formula & case & method & remark & result \\
\hline
2H-MoTe$_{2}$:V (P63/mmc, [V] = 5.4×10²⁰ cm⁻³, 4.17% of Mo sites) & layered bulk crystal, periodic neutral dopants, pristine r2SCAN+rVV10 cell, no SOC & r2SCAN on r2SCAN+rVV10 geometries & not checked against measurements & energy of the K conduction valley above the CBM, undoped host 0.139 eV; shift on doping of the K conduction valley relative to the conduction band minimum -0.007 eV; depth of the K hole valley below the top of the valence band in the undoped host 0.071 eV; change on doping in the depth of the valence valley at K below the valence band edge -0.030 eV \\
2H-MoS$_{2}$ (P63/mmc) doped on the S site to Se/(Se + S) = 6.25% (2.3×10²¹ cm⁻³) & layered bulk crystal, periodic neutral dopants, pristine r2SCAN+rVV10 cell, no SOC & r2SCAN on r2SCAN+rVV10 geometries & not checked against measurements & energy of the K conduction valley above the CBM, undoped host 0.064 eV; shift on doping of the K conduction valley relative to the conduction band minimum 0.059 eV \\
2H-MoTe$_{2}$ (P63/mmc) substitutionally doped with rhenium to 2.6×10²⁰ cm⁻³ (2% of the molybdenum sites) & no SOC, bulk layered, periodic neutral dopants at the undoped r2SCAN+rVV10 lattice constants, mm2 site & TASK on r2SCAN+rVV10 geometries & not checked against measurements; another form is close in energy, and other methods may prefer it & energy of the K conduction valley above the CBM, undoped host 0.026 eV; shift on doping of the K conduction valley relative to the conduction band minimum -0.007 eV; depth of the K hole valley below the top of the valence band in the undoped host 0.038 eV; change on doping in the depth of the valence valley at K below the valence band edge -0.006 eV \\
2H-MoTe$_{2}$ (P63/mmc) substitutionally doped with antimony to 5.4×10²⁰ cm⁻³ (2.08% of the tellurium sites) & layered bulk crystal, periodic neutral dopants, pristine r2SCAN+rVV10 cell, no SOC & LAK on r2SCAN+rVV10 geometries & not checked against measurements & energy of the K conduction valley above the CBM, undoped host 0.172 eV; shift on doping of the K conduction valley relative to the conduction band minimum 0.002 eV; depth of the K hole valley below the top of the valence band in the undoped host 0.025 eV; change on doping in the depth of the valence valley at K below the valence band edge 0.025 eV \\